Computed values

At the r²SCAN level, RuOsB4 (ruthenium osmium boride) (space group Pmm2) shows a magnetic moment of 0.00 Bohr magnetons per atom.
At the r²SCAN level, RhHg2 (space group P4/mmm) shows a magnetic moment of 0.00 Bohr magnetons per atom.
According to HSE06+D3, ThMg2C2 (thorium magnesium carbide) (space group P-3m1) has a magnetic moment of 0.00 Bohr magnetons per atom.
At the r²SCAN level, intermetallic Rh2IrZnAl2 (space group Amm2) shows a magnetic moment of 0.00 Bohr magnetons per atom.
According to HSE, SrH2 (space group I4/mmm) has a magnetic moment of 0.00 Bohr magnetons per atom.
According to r²SCAN, Hg2Ta2O7 (mercury tantalum oxide) (space group Imma) has a magnetic moment of 0.00 Bohr magnetons per atom.
According to r²SCAN, Mn2KSbSe (space group I4mm) has a magnetic moment of 0.00 Bohr magnetons per atom.
At the r²SCAN level, Ag2BaGeS4 (space group I-42m) shows a magnetic moment of 0.00 Bohr magnetons per atom.